Q: What does vdW-DF-C09 give for Zr4CoIrPt2Cu4Al4 (I-42m) (remark: doubtful: it includes the strain energy of another functional's geometry)?
A: The enthalpy of formation is -0.7 eV per atom.